Simulation summary

[r2SCAN+rVV10] p(2×2) buckled-dimer reconstruction of clean Si(100), gain peak (mostly the umbrella of CH3 bonded to N) in the infrared difference spectrum (after less before, reacting groups only, field normal to the surface, 20 cm-1 line width) of the step SiMe3(NMe2) → SiMe3* + NMe2*, simulation cell of 1.2 nm² (remark: not checked against measurements; the product may have lower forms): infrared intensity gained (per cell, as that of one line of the same height) = 4.3 km/mol
[r2SCAN+rVV10] clean Ru(0001) surface, gain peak (mostly the C-O stretch of CO bonded to Ru) in the infrared difference spectrum (after less before, reacting groups only, field normal to the surface, 20 cm-1 line width) of the step Ni(CO)4 → Ni(CO)3* + CO*, simulation cell of 1.0 nm² (remark: not checked against measurements; the product may have lower forms): infrared intensity gained (per cell, as that of one line of the same height) = 100 km/mol